Calculated properties

Task: estimate the PBE+D3(BJ) result for W3MoS2Se6 (P3m1) (+1.6% (0001) biaxial strain).
Answer: relative change in the (0001) interplanar spacing -0.590 %

Task: estimate the PBEsol result for RuCo3 (R-3m) (-1% biaxial strain in the (0001) plane).
Answer: relative change in the (0001) interplanar spacing 0.555 %

Task: estimate the LDA result for Sn4Ge7Si (P3m1) (-0.8% (0001) biaxial strain).
Answer: relative change in the (0001) interplanar spacing 0.365 %

Q: What does PBEsol give for In3AlAs4 (R3m) (-1.6% (0001) biaxial strain)?
A: The relative change in the (0001) interplanar spacing is 0.957 %.

Task: estimate the PBE+D3(BJ) result for NbWMo2S8 (P3m1) (+2.25% (0001) biaxial strain).
Answer: relative change in the (0001) interplanar spacing -0.632 %

Q: What does rVV10 give for InGa3N3Sb (P3m1) (-0.8% (0001) biaxial strain)?
A: The relative change in the (0001) interplanar spacing is 0.180 %.

Q: What does rev-vdW-DF2 give for MoVTe4 (P-6m2) (-1.5% (0001) biaxial strain)?
A: The relative change in the (0001) interplanar spacing is 1.236 %.

Task: estimate the PBE result for Si2CGe (P3m1) (+1.5% biaxial strain in the (0001) plane).
Answer: relative change in the (0001) interplanar spacing -0.513 %